BST 50/50 (space group I4mm), +4.5% [100] uniaxial strain, lateral dimensions fixed | rigid-ion Morse (force field) (remark: doubtful) | energy difference ΔE with respect to the unstrained lattice 22.23 meV atom⁻¹ | tension-positive uniaxial stress 12.08 GPa
14H-SiC (space group P3m1), -3.6% biaxial strain in the (0001) plane, other dimensions held | MEAM (force field) | energy difference ΔE with respect to the unstrained lattice 52.58 meV atom⁻¹ | average of the two in-plane principal stresses (tension taken as positive) -24.00 GPa